DFT results

We ran r²SCAN on the W-N pair (W on Mo's site and interstitial N) in Mo (space group Im-3m) (108-site supercell, 3.93 Å apart, sharing 1 host neighbour, N beside 6 Mo) and found that its change in relaxation volume upon pair formation is 0.0 Å3, its largest displacement among the host lattice atoms is 0.36 angstrom, its W Bader charge is -0.17 e, its shortest tungsten-molybdenum distance is 2.61 angstrom, its off-center displacement of W is 0.06 angstrom and its N Bader charge is -1.51 e.